[r²SCAN] orthorhombic NiRu7Si12 (No. 21): calculated E_gap = 0.00 eV
[r²SCAN+D3(BJ)-ATM] BaVRuO6 (P312) (remark: not the ground state): calculated E_gap = 0.43 eV
[HSE06+D3] monoclinic Ge2PtSe2Te2 (No. 12), 2D sheet, 2 ML: calculated E_gap = 0.96 eV
[r²SCAN] tetragonal Hf3Fe2In (110) (No. 123), thickness t = 12.9 Å: calculated E_gap = 0.00 eV
[HSE06] rhombohedral MgSc2Pd4Sn (No. 166): calculated E_gap = 0.00 eV
[HSE06+D3] monoclinic AsPN2F4 (No. 8): calculated E_gap = 5.99 eV
[HSE06] YbIn3, slab model of the (111) surface, around 8 angstroms thick, outermost indium swapped out for lead: calculated E_gap = 0.00 eV
[HSE06] monoclinic Mg2Y2Rh4Sn3Si (No. 8): calculated E_gap = 0.00 eV
[HSE06] trigonal Sc6SnPbS (No. 156): calculated E_gap = 0.00 eV
[HSE06] tetragonal Co2Ge (001) (No. 129), thickness t = 5.8 Å: calculated E_gap = 0.00 eV [expt.: bulk Co2Ge (hexagonal, P63/mmc): band gap = 0 eV (metallic, no gap)]
[HSE06] La5CS4, (110) film, about 13 Å thick ({210} on the underlying cubic axes): calculated E_gap = 0.00 eV
[mBEEF] orthorhombic PtAuAg2 (110) (No. 25), thickness t = 9.2 Å: calculated E_gap = 0.00 eV
[HSEsol] trigonal AlGeP (No. 156): calculated E_gap = 1.23 eV
[HSE06] orthorhombic MgYAl4 (100) (No. 71), thickness t = 8.9 Å: calculated E_gap = 0.00 eV
[PBEsol] Sr2Pd2Ga, (100) film, about 10 Å thick (on the ordered crystal's own axes), with Ca for the outermost Sr: calculated E_gap = 0.00 eV
[r²SCAN] tetragonal Fe7Si (No. 139): calculated E_gap = 0.00 eV
[PBEsol] LaCoNiAs2, slab model of the (100) surface, around 8 angstroms thick, outermost lanthanum swapped out for praseodymium: calculated E_gap = 0.00 eV
[HSE06+D3(BJ)] Bi5SbS4Te5 (Cm), sheet, 2 layers: calculated E_gap = 1.37 eV
[HSE06] double perovskite Ba2YOsO6 (remark: not the ground state): calculated E_gap = 1.83 eV
[PBEsol] orthorhombic PdF4 (100) (No. 43), thickness t = 11.5 Å: calculated E_gap = 0.00 eV
[HSE06] monoclinic Mg2Zn4Se2S3Te (No. 8): calculated E_gap = 2.09 eV
[HSE06] MnPt2Al, (110) film, about 12 Å thick, with Ga for the outermost Al: calculated E_gap = 0.00 eV
[HSEsol] Au2InBi (P-6m2): calculated E_gap = 0.00 eV
[PBEsol] rock-salt ZrN (001) (No. 225), thickness t = 6.8 Å: calculated E_gap = 0.00 eV [expt.: bulk ZrN (NaCl type, Fm-3m): band gap = 0 eV (a metal, no gap)]
[HSE06] monoclinic Mg2Cd4S4TeSe (No. 8): calculated E_gap = 2.30 eV
[HSE06] CdHg2Zn2S5 (R3m), (11-20) surface, 8.0 Å film: calculated E_gap = 2.30 eV
[HSE12s] rhombohedral Ga4AlN2P3 (11-20) (No. 160), thickness t = 7.2 Å: calculated E_gap = 1.99 eV
[HSE06] hexagonal EuPdP (11-20) (No. 194), thickness t = 8.2 Å: calculated E_gap = 0.00 eV
[HSE06+D3(BJ)] TiBr2I (Cmcm) (remark: doubtful: the cell's symmetry or starting geometry may have kept it from a lower structure): calculated E_gap = 0.00 eV
[HSE06] tetragonal TaPd (110) (No. 129), thickness t = 4.6 Å: calculated E_gap = 0.00 eV
[HSE06] Sc2Ni2Zn, (010) film, about 8 Å thick (on the ordered crystal's own axes), with Pt for the outermost Ni: calculated E_gap = 0.00 eV
[HSE12s] cubic MgZrPtAg (110) (No. 216), thickness t = 4.6 Å: calculated E_gap = 0.00 eV